First-principles data

compound	system	theory	remark	bond dissociation energy (BDE) at 0 K [eV]
dissociation of GeCl3(OH) into GeCl2(OH) and Cl in the gas phase	-	B2GP-PLYP-D3(BJ)//ωB97X-D3(BJ)	not checked against measurements	3.85
HNO3(g) dissociating to NO2(g) and OH(g)	parent molecule: nitric acid	B2GP-PLYP-D3(BJ)//ωB97X-D3(BJ)	not checked against measurements	1.91
gas-phase dissociation Hf(OMe)3(SMe) → Hf(OMe)2(SMe) + OCH3	-	B2GP-PLYP-D3(BJ)//ωB97X-D3(BJ)	not checked against measurements	5.29
gas-phase dissociation Se(iPr) → Se + iPr	-	r²SCAN-D4//ωB97X-D3(BJ)	not checked against measurements	2.44
the gas-phase dissociation W(CO)5(NH3) → W(CO)4(NH3) + CO	-	ωB97M-V//ωB97X-D3(BJ)	not checked against measurements	1.70
the gas-phase dissociation Me2O → OCH3 + CH3	parent molecule: dimethyl ether	ωB97M-V//ωB97X-D3(BJ)	not checked against measurements	3.49
dissociation of PbOCl2 into PbOCl and Cl in the gas phase	-	r²SCAN-D4//ωB97X-D3(BJ)	not checked against measurements	1.69
the gas-phase dissociation WF5(NEt2) → WF5 + NEt2	-	r²SCAN-D4//ωB97X-D3(BJ)	not checked against measurements	3.27
dissociation of SiOFBr into SiFBr and O in the gas phase	-	ωB97M-V//ωB97X-D3(BJ)	not checked against measurements	5.28
the gas-phase dissociation Te(OMe) → Te + OCH3	-	B2GP-PLYP-D3(BJ)//ωB97X-D3(BJ)	not checked against measurements	2.12
(SiH3)2O(g) dissociating to SiH3(g) and SiH3O(g)	-	r²SCAN-D4//ωB97X-D3(BJ)	not checked against measurements	5.14
gas-phase dissociation Me2C=CH2 → CH3C(CH2)2 + H	parent molecule: isobutene	CCSD(T)//ωB97X-D3(BJ)	not checked against measurements	3.79